Calculated properties

When the band of the symmetric Rh-Si stretch of SiH bonded to three Rh (one mode per cell) at the reacting site before the step SiH3* → SiH2* + H* (earlier: SiH4 dissociates at its bond to H) on bare rhodium (111) substrate (1.0 nm² per periodic cell) is calculated with r²SCAN+rVV10 (remark: not checked against measurements; two H had left the Si atom beforehand, which the equation doesn't show), the infrared intensity (per cell, field normal to the surface) is 4.1 km/mol.

When an ordered monolayer of the alcohol C10H5F17O (R-OH → RO* + H*, R = 1H,1H,2H,2H-perfluorodecyl, H* on a surface anion) on bare tetragonal SrTiO3(001), TiO2-ended is calculated with rev-vdW-DF2 (remark: not checked against measurements; a small difference, which magnifies errors), the reaction energy per added molecule (on going from 1.65 to 2.20 per nm², negative if favourable) is -1.2 eV and the reaction energy per added molecule (on going from 2.20 to 3.30 per nm², negative if favourable) is -1.7 eV.